{"formula": "AlAgSSe", "sg": "R3m", "xc": "GGA-PBEsol", "formation energy [eV per atom]": -0.54}
{"formula": "tantalum titanium vanadium carbide Ta2TiVC4", "sg": "P2/m", "xc": "GGA-PBE", "remark": "doubtful: it includes the strain energy of another functional's geometry", "formation energy [eV per atom]": -0.67}
{"formula": "ordered Zr0.75Hf0.25O2", "sg": "Amm2", "xc": "GGA-PBE", "remark": "doubtful: it includes the strain energy of another functional's geometry", "formation energy [eV per atom]": -3.36}
{"formula": "Mn2AuPdNi4", "sg": "Pmmm", "xc": "GGA-PBEsol", "formation energy [eV per atom]": -0.07}
{"formula": "ordered Ti0.5Zr0.5Ge", "sg": "P-6m2", "xc": "GGA-PBEsol", "formation energy [eV per atom]": -0.49}
{"formula": "titanium vanadium oxide TiVO4", "sg": "Cmmm", "xc": "BLYP", "remark": "doubtful: it includes the strain energy of another functional's geometry", "formation energy [eV per atom]": -2.96}
{"formula": "Hf4Cr2CN", "sg": "P-3m1", "xc": "PW91", "remark": "doubtful: it includes the strain energy of another functional's geometry", "formation energy [eV per atom]": -0.44}
{"formula": "ordered In0.5Al0.5N", "sg": "P3m1", "xc": "WC", "formation energy [eV per atom]": -0.62}
{"formula": "ordered Cd0.8Hg0.2S", "sg": "Cm", "xc": "vdW-DF-C09", "formation energy [eV per atom]": -0.73}
{"formula": "ordered RuGe0.75Si0.25", "sg": "R3", "xc": "r²SCAN", "formation energy [eV per atom]": -0.36}
{"formula": "ordered CdSe0.5Te0.5", "sg": "R-3m", "xc": "GGA-PBE", "formation energy [eV per atom]": -0.36}
{"formula": "RhCo intermetallic", "sg": "R-3m", "xc": "LDA", "remark": "doubtful: it includes the strain energy of another functional's geometry", "formation energy [eV per atom]": 0.12}
{"formula": "tin magnesium selenide SnMgSe2", "sg": "P-6m2", "xc": "r2SCAN+rVV10", "formation energy [eV per atom]": -0.69}
{"formula": "ZnAu2SiS4", "sg": "I-42m", "xc": "BLYP", "remark": "doubtful: it includes the strain energy of another functional's geometry", "formation energy [eV per atom]": -0.30}
{"formula": "silver germanide Ag5Ge2", "sg": "R-3m", "xc": "MACE-MPA-0 (machine-learned potential)", "formation energy [eV per atom]": 0.13}
{"formula": "SrNbO3", "sg": "Imma", "xc": "MACE-MPA-0 (machine-learned potential)", "formation energy [eV per atom]": -2.92}